ScTiH3 (space group P4/nmm) by r2SCAN -> mass density 3.41 g/cc, energy relative to competing phases 53 meV per atom, cohesive energy of the solid 3.71 eV per atom, total DOS at the Fermi energy 0.34 per eV per atom
NaBiF6 (space group R-3) by r2SCAN -> mass density 4.60 g/cc, energy relative to competing phases -79 meV per atom, cohesive energy of the solid 3.42 eV per atom